formula, symmetry, system, theory, computed energy gap between occupied and unoccupied states [eV]
Ga2TeSe, P-6m2, "Hg substituting for Ga (next to 1 Ga and 3 Te), 1 in 16", PBE+D3(BJ), 0.000